Calculated properties

TS1 for Mo–O cleavage by HF in the MoO$_{3}$ cluster model MoO$_{2}$(OH)-OMoO$_{2}$OH in aqueous solution, 3 further explicit waters, etchant at 1 mol/L, a path on which the metal first binds the new group; at this point: Mo-F forms and H transfer; ωB97M-V/SMD//B3LYP-D4; WBI(Mo–O_leaving): 0.77; q$_{IAO}$(central Mo): 1.93 e; net atomic charge of the leaving O from IAO population analysis: -0.82 e; WBI(Mo–F, forming): 0.17
intermediate in the aqueous cleavage of the Mo-O bond of MoO2(OH)-OMoO2OH (a cluster model of MoO3) by HF2⁻ with NH4⁺, 3 further explicit waters, etchant at 1 mol/L, its parts already together, a path on which the metal first binds the new group; at this point: with the bond whole and a new group other than water on the metal; ωB97M-V/SMD//B3LYP-D4; WBI(Mo–O_leaving): 0.69; q$_{IAO}$(central Mo): 1.95 e; net atomic charge of the leaving O from IAO population analysis: -0.83 e; Mo-F Wiberg bond order (new bond): 0.40